With r2SCAN, we obtain for ScMg2ZrCu2Au2 (P-4m2) a volume-normalised absorption cross-section of a small spherical particle in water over 400–700 nm of 25 μm²/μm³ and a volume-normalised absorption cross-section of a small spherical particle in water over 700–1350 nm of 6.8 μm²/μm³.